DFT results

With PET-MAD-S 1.6 (machine-learned potential), we obtain for monoclinic ordered In0.5Ga0.25Sc0.125Al0.125N [C2] a bulk modulus B0 of 154 GPa. Calculations on a sheet of 1T-TiSe2 [P-3m1] (1 layer) with PET-OMat-S (machine-learned potential) (remark: doubtful: it includes the strain energy of another functional's geometry) yield a ΔEf of -1.11 eV/atom. Calculations on the neutral phosphorus self-interstitial in hexagonal NaCdP [P63mc] (24 atoms/cell) with PBEsol+D3 (remark: doubtful: the moment doesn't fit the electron count, so bands are partly filled on this k-mesh) yield a cell spin magnetic moment of 0.643 μB and a highest spin moment of any atom of 0.079 μB. With PBEsol, we obtain for the tetragonal ZnIn2(101) surface [I4/mcm] (10.5 Å thick) a mean nearest-neighbour distance of 2.799 Å, an extent of the slab's atomic coordinates along the surface normal of 9.138 Å and a minimum interatomic distance of 2.627 Å. With LDA, we obtain for a neutral vacant phosphorus site in trigonal Cs3P2Cl9 [P-3m1] (28 atoms/cell) a calculated largest gap near EF of 1.999 eV and a calculated energy separation between the highest filled and lowest empty states of 0.000 eV. With PBE, we obtain for orthorhombic In4AlGaAs6 [C222] a mean atomic volume of 27.5 Å³/atom. With r2SCAN, we obtain for the neutral oxygen interstitial in hexagonal ordered Ge1.5Si1.5N4 [P-6] (28 atoms per supercell, pure elements as reference) (remark: doubtful: it includes the strain energy of another functional's geometry) an E_f of 1.35 eV. With LDA, we obtain for a two-dimensional crystal of hexagonal NbS2 [P63/mmc] (thickness 1 layer) a work function Φ of 6.30 eV. With PBEsol, we obtain for the rhombohedral ZnPtAs2(11-20) surface [R3m] (8.0 Å thick) a D(E) averaged from about 0.2 eV below to about 0.2 eV above EF of 0.328 states/eV per atom. With PBE, we obtain for the orthorhombic CuSe2(100) surface (12.5 Å thick) a work function Φ of 4.98 eV. Calculations on Zn substituting for In in InGa2AlO6 [R3] (1 in 4) with PBEsol yield a cell spin magnetic moment of 0.987 μB and a highest spin moment of any atom of 0.080 μB. Calculations on rhombohedral ScInGa2O6 [R3] with PBEsol yield a lattice parameter a of 5.192 Å, a lattice parameter c of 14.04 Å, a D_calc of 6.008 g/cm³, a mean nearest-neighbour distance of 1.977 Å and a Ga–neighbour distance averaged over the 6 closest atoms of 2.013 Å. Calculations on tin substituting for bismuth (site 3 of 3) in rhombohedral Bi3AlO6 [R3] (1/9 substitution) with PET-OMat-S (machine-learned potential) yield a ΔE_sub of -0.14 eV. Calculations on Ta substituting for Mo in MoO3-II [P21/m] (1 in 8) with LDA+U yield a cell spin magnetic moment of 1 μB and a highest spin moment of any atom of 0.552 μB. Calculations on orthorhombic ordered Hg0.25Mg0.5Zn0.25S0.5Se0.5 [Amm2] with r2SCAN yield a calculated E_gap of 1.74 eV. With PBE, we obtain for the (110) surface of 3C-SiC [F-43m] (7.7 Å film, hydrogen-capped) a conduction band minimum below the vacuum level of 2.94 eV.